DFT results

## unimolecular decomposition of TeHF(g) to TeF(g) and H(g)
B2GP-PLYP-D3(BJ)//ωB97X-D3(BJ) results
remark: not checked against measurements
D_0: 2.52 eV

## OH-terminated amorphous TiO2 (4.1 OH nm⁻²), reaction O-[C6H11]* + MoO2Cl2 → O-MoOCl2(O[C6H11])* at a full inhibitor layer of 3-hexyne (bound by hexyne + H* → C6H11*; 2.7 per nm²), in-plane cell area 1.46 nm², pressure of the gas 10 Pa
transition-state theory on HSE06-D3(BJ)//r2SCAN+rVV10 results
remark: not checked against measurements; an unconfirmed saddle; one patch of a glass that a learned potential made; the product can fall back, so it assumes a further step that takes 1 s; with estimated vibrations
log10 of the site-normalised net rate (s⁻¹) at 250 °C, parallel reactions not considered: -7.3
log10 of the site-normalised net rate (s⁻¹) at 400 °C, parallel reactions not considered: -8.7
log10 of the site-normalised net rate (s⁻¹) at 550 °C, parallel reactions not considered: -9.5

## AlH3 adsorbed on Al/Sc-terminated Al3Sc(111)
rev-vdW-DF2 results
remark: some starts fell apart, so it may be short-lived
nearest-neighbor distance from adsorbate Al to surface Al: 2.66 Å
d_min(Al–Sc), adsorbate Al to surface Sc: 2.68 Å
d_min(H–Sc), adsorbate H to surface Sc: 2.06 Å
d_min(H–Al), adsorbate H to surface Al: 1.88 Å
maximum Al-H bond length within the adsorbate: 1.94 Å

## O interstitial defect near the Al2O3–GaN(0001) interface, 3.1 Å into the amorphous Al2O3 from interface 1, the Ga face, (0001), of GaN against Al2O3, bonded to 2 Al + 1 O at charge 0, bonded to 3 Al at charge -2
DFT (r2SCAN) results
remark: one site in one model; a metastable level in HSE06; the same calculation in HSE06 missed its lab check
thermodynamic charge transition level ε(0/-1) referenced to the GaN valence band maximum: 0.44 eV
thermodynamic charge transition level ε(-1/-2) referenced to the GaN valence band maximum: 0.37 eV

## amorphous 4:2:3 indium-gallium-zinc oxide, O atom (neighbours In at 2.16 Å (which has 5 O), In at 2.27 Å (5 O), In at 2.29 Å (6 O), In at 2.38 Å (6 O); 2.02 Å from the defect) at an O vacancy (charge +2; the missing O was bonded to 3 In and 1 Ga; nearest metals In at 2.0 Å, In at 2.4 Å, In at 2.7 Å, Ga at 2.9 Å and In at 3.2 Å), 1 eV broadening, energies calibrated against the measured ZnO peak
LAK with a full core hole on r2SCAN geometries results
remark: such values missed their lab check; a learned potential made the glass
O K-edge XANES onset energy at σ = 0.25 Mb: 531.16 eV
center of gravity of the O K-edge absorption from 528 to 548 eV: 537.91 eV
E_peak (O K-edge XAS, peak 1 of 2): 532.9 eV
O K-edge absorption peak energy (2nd of 2 peaks): 537.8 eV

## the reaction SiH2Br2* → SiHBr2* + H* on Si-terminated C54-TiSi2(111)
optB88-vdW//rev-vdW-DF2 results
remark: not checked against measurements
energy change of the surface reaction, each species adsorbed on its own: -0.56 eV

## gaseous SiCpH, name: (cyclopentadienyl)hydridosilicon
binary-encounter-Bethe (BEB) theory on Hartree-Fock orbitals with an ωB97M-V threshold results
remark: not checked against measurements
total electron impact ionisation cross-section at 70 eV: 15.0 Å²
total electron impact ionisation cross-section at 100 eV: 14.2 Å²
total electron impact ionisation cross-section at 200 eV: 10.9 Å²
total electron impact ionisation cross-section at 500 eV: 6.25 Å²
total electron impact ionisation cross-section at 1000 eV: 3.76 Å²

## a-Al2O3 on a-In3GaZn2O8, Al atom (bonded to 6 O at 1.84 to 2.02 Å; 1.2 Å into the amorphous Al2O3 from the interface) in a stack
HSE06 ΔSCF results
remark: atoms' shifts narrowly missed their lab check; one small model of the interface; the frozen core made Al's shifts 12% off in test molecules
Al 2p CLS vs. mean BE inside a-Al2O3: -0.34 eV

## alpha-quartz SiO2 [P3221, No. 154], gold-on-silicon substitution, total spin moment of 1 μB in the 0 charge state and 0 μB in the -1 charge state
hybrid DFT (HSE06) results
remark: the carrier changes its orbital on the way; from an extrapolated curve; such barriers missed their lab check, and real ones can be far lower
classical barrier for hole capture at charge state -1 (configuration-coordinate diagram): 0.43 eV

## asymmetric 40.5° grain boundary (5 -14 3)/(-5 -13 6) (Σ23) in CsCl-type ScAl
DFT (r2SCAN) results
remark: may depend on the cell's size
areal excess volume: 0.37 Å
smallest distance between two Al atoms: 2.55 Å
minimum Al-Sc distance: 2.68 Å
smallest distance between two Sc atoms: 3.02 Å

## single O vacancy in the near-interface region of an amorphous Al2O3/(-201)-oriented β-Ga2O3 structure, 1.1 Å into the β-Ga2O3 from interface 1, total charge 0, reaction: the O vacancy + H2 → 2 H on its cations
HISS + transition-state theory with a kT/h prefactor results
remark: one path at one site in one model; not checked against measurements
base-10 logarithm of the reverse rate constant (s⁻¹) including zero-point energy at 125 °C: -5.5
base-10 logarithm of the reverse rate constant (s⁻¹) including zero-point energy at 400 °C: 2.2

## β-Si3N4, sodium-on-silicon substitution, q = -3
DFT (r2SCAN) results
on-site force constant of Na along the softest direction: 9.6 eV/Å²
on-site force constant of Na along the intermediate principal axis: 12.4 eV/Å²
largest eigenvalue of the on-site force-constant matrix of Na: 15.8 eV/Å²

## wurtzite GaN doped with 50% Sc on the cation sites, film orientation (0001), +2% biaxial strain, Ga24Sc24N48 simulation cell, one quasi-random structure
r2SCAN+rVV10 results
crystal volume per cation-sublattice site: 25.30 Å3
axial ratio c/a: 1.422
⟨u⟩: 0.4186
σin-plane, mean (+ tensile, − compressive): 3.3 GPa

## R-stacked bilayer MoS2 sliding from the AbA BcB to the AbA CaC configuration, at 8 GPa vertical pressure, sites listed from the bottom up, capitals for anions
DFT (LDA) results
remark: the same calculation in r2SCAN+rVV10 missed its lab check
width of a shear domain wall in the Frenkel–Kontorova model: 1.87 nm

## SrGaSn [P63/mmc], r2SCAN structure
LAK + Boltzmann transport with a constant mean free path results
remark: not checked against measurements
orbital MR (B ⊥ I, Bλ = 100 T nm, three-axis average): 1.1 %
orbital MR (B ⊥ I, Bλ = 1000 T nm, three-axis average): 65 %
longitudinal Lorentz-force magnetoresistance Δρ/ρ0 (three-axis mean, B × mean free path = 100 T nm): 0.21 %
longitudinal Lorentz-force magnetoresistance Δρ/ρ0 (three-axis mean, B × mean free path = 1000 T nm): 5.9 %

## Si2ON2 [Cmc21], Sr on Si's site
DD-RSH-CAM results
remark: a charge may not be stable
ZPL energy for electron capture by the -1 charge state: 4.11 eV
lattice relaxation energy for electron capture by the -1 charge state: 1.49 eV
average phonon energy ⟨ħω⟩ for electron trapping at a defect of charge -1: 89 meV
classical electron capture barrier ΔEb (initial charge -1): 1.16 eV
PL peak position for radiative electron capture by the -1 charge state: 2.62 eV
luminescence band width at 300 K for capture of an electron by the defect with charge -1: 0.89 eV

## Mo(PF3)(a) → Mo(a) + PF3(a) on the (112) face of tetragonal MoSi2 terminated by Si
rev-vdW-DF2 results
stretched Mo-P bond length in the TS geometry (bond breaking): 3.99 Å
abs(ν_imag) at the TS, rigid slab: 41 1/cm
net Bader charge of the adsorbate at the transition state: 0.02 e
change in forward activation energy on including zero-point energy: -0.03 eV

## AlH(CH3)2 adsorbate on the NiAl(110) slab with mixed Al–Ni termination and a pre-existing Al adlayer of 12.8 atoms/nm², supercell area of 0.94 nm²
r2SCAN+rVV10//rev-vdW-DF2 results
remark: the same calculation in rev-vdW-DF2 missed its lab check on clean surfaces
adsorption energy E_ads (negative = bound): -1.48 eV
ΔE_ads relative to the clean surface (positive = weaker adsorption): 0.60 eV

## amorphous In-Ga oxide (In:Ga = 1:2)
hybrid DFT (HSE06) results
remark: a learned potential made the glass
In share of the HOMO: 3 %
Ga share of the HOMO: 3 %
O share of the HOMO: 95 %

## surface reaction SiH2OC(CH3)(CHC(CH3)(O))(ads) → SiHOC(CH3)(CHC(CH3)(O))(ads) + H(ads) on MnP-type RhSi(011) with Si termination (lattice parameters b < a < c)
RPBE//rev-vdW-DF2 results
Ea from the adsorbed reactant: 0.14 eV

## clean monoclinic ZrO2(-111) surface, C atom (in C5HF6O2; bonded to O and 2 C; one of 2 alike) of reacted hexafluoroacetylacetone (enol) (split into C5HF6O2 (on Zr) and H (on O)), adsorbed at an areal density of 0.75/nm²
PBEsol ΔSCF on r2SCAN+rVV10 geometries results
remark: its lab check passed, but had no case like this; other products may be lower; less sure, as electrons probably drifted into a level that the hole pulls down
C 1s core-level binding energy (CLBE, from the surface's pre-adsorption vacuum level, aligned to one measured peak): 292.80 eV

## silicon (111) surface terminated with one OH group per outermost atom, band of the O-H stretch of OH bonded to Si (9 modes per cell), 1.2 nm² surface cell
rev-vdW-DF2 results
remark: an idealized termination
mean harmonic wavenumber weighted by IR intensity: 3633 1/cm

## Ge DB (Ge_2Si back-bonded) near SiO2/relaxed Si0.25Ge0.75(001), 0.5 Å into the Si0.25Ge0.75 from interface 2, total charge 0, reaction: Ge-H → bare Ge + H in a nearby bond
r2SCAN + harmonic transition-state theory results
remark: one path at one site in one model; the products have a lower arrangement; only H's modes are counted; no tunnelling; the same calculation in HSE06 missed its lab check
hydrogen-to-deuterium isotope effect on the backward reaction rate at 125 °C: 1.9
hydrogen-to-deuterium isotope effect on the backward reaction rate at 400 °C: 1.6

## (110) MgF2 surface, reaction Mg* + 2 F* + 2 HBr(g) → Mg vacancy + MgBr2(g) + 2 HF(g) at a top Mg atom (originally bonded to 5 F), 1.58 nm² supercell
rev-vdW-DF2//r2SCAN+rVV10 results
remark: r2SCAN+rVV10 missed its lab check on which materials etch
overall energy of reaction per atom etched: 4.99 eV

## gaseous FeH(CO)3, name: tricarbonylhydridoiron
PBE0-D3(BJ)//ωB97X-D3(BJ) results
remark: not checked against measurements; the double hybrid and the other functionals disagree; a ground state's spin is unsure
electron affinity E(optimized neutral) − E(optimized anion): 1.70 eV

## excess Al atom in non-crystalline MgAl2O4, q = +3, cell-to-cell mean
DD-PBE0 on r2SCAN geometries results
remark: not checked against measurements; a learned potential made the glass; a lower path may be missing
effective migration barrier over 10 Å, measured from the lowest site: 3.63 eV

## bcc Mo(110) / W-terminated W5Si3-type W5Si3(110) junction, written bottom/top, 18:4 surface unit cells matched, mismatch strain up to 2.3%, each crystal twisted by 7° from the previous one (close-packed rows)
r2SCAN + Landauer transport results
remark: this method missed its lab check on sharp joins of pure metals; an idealized interface; may not be converged
resistance-area product: 2.71 fΩ m²
electron reflection coefficient R (mean), bottom Mo side incidence: 78.7 %
R̄ for electrons incident from the upper W5Si3: 51.1 %
area-normalized Landauer conductance: 0.2399 ×10¹⁵ S/m²

## amorphous 2:2:1 indium-gallium-zinc oxide, In atom (with a share of the trapped electrons; neighbours O at 2.19, 2.28, 2.39 and 2.47 Å; nearest metal In at 2.80 Å; 2.52 Å from the defect) at interstitial H (charge -1; as a hydroxyl; nearest metals Zn at 2.2 Å, In at 2.5 Å, In at 2.6 Å, Ga at 2.7 Å and Zn at 2.7 Å)
DFT (r2SCAN) results
remark: such values missed their lab check, which had only other elements; a learned potential made the glass; metals trap two of the electrons, and in HSE06 such forms are almost never as stable as charge +1; includes a lasting rearrangement of the glass; the sign means little, as η is near 1
quadrupole coupling constant C_Q of ¹¹⁵In: 279 MHz
electric-field-gradient (EFG) asymmetry η: 0.89

## gas-phase dissociative ionization e⁻ + N2 → N⁺ + N + 2 e⁻, parent molecule: nitrogen
ωB97M-V//ωB97X-D3(BJ) results
Eth (thermochemical, 0 K): 24.34 eV

## amorphous 3:1:2 indium-gallium-zinc oxide, In atom (bonded to 5 O at 2.08 to 2.19 Å), quenched sample no. 1, free of defects
r2SCAN with semicore states results
remark: such values missed their lab check, which had only other elements; a learned potential made the glass
quadrupole coupling constant C_Q of ¹¹⁵In: 318 MHz

## β-Ga2O3 [C2/m], interstitial H next to interstitial O, charge +1, at a 3-fold site of O, C1 symmetry, local vibrational mode: the 2nd highest of 4, a bend or wag of H across its bond to O
PBEsol at r2SCAN's lattice results
ω_harm (80-site cell, 1 k-point): 1300 1/cm

## amorphous form of InGaZnO4, In atom (neighbours O at 2.02, 2.05, 2.12 and 2.22 Å; nearest metal Zn at 3.28 Å; 3.05 Å from the defect) at an O vacancy (charge +2; the missing O was bonded to 3 In and 1 Ga; nearest metals In at 2.1 Å, Ga at 2.3 Å, In at 2.5 Å, In at 3.0 Å and Ga at 3.3 Å)
HSE06 on r2SCAN geometries results
remark: such values missed their lab check, which had only other elements; a learned potential made the glass; includes a lasting rearrangement of the glass
quadrupole coupling constant C_Q of ¹¹⁵In: -256 MHz
electric-field-gradient (EFG) asymmetry η: 0.53